Computed values

Pb2ZrO4 in I4/mmm was studied in DSH, where its calculated band gap equals 3.11 eV.